DFT results

Within PBEsol on r2SCAN geometries, dissolved Au in NiAl (Pm-3m) (rich limits set by the pure elements or spontaneous vacancies, ignoring other compounds) (remark: the same calculation in r2SCAN missed its lab check; this route is in doubt) is found to have a Ni-rich equilibrium activation enthalpy of diffusion via V_Ni, with its most stable site as the zero of energy of 4.76 eV and an equilibrium activation energy Q for diffusion via Ni vacancies in the Al-rich limit, measured from its lowest-energy site of 2.54 eV.